| Formula | Symmetry | Theory | Rigidity modulus [GPa] | Young's modulus of elasticity [GPa] |
|---|---|---|---|---|
| rhombohedral bismuth arsenide | R3m | r²SCAN+rVV10 | 26 | 66 |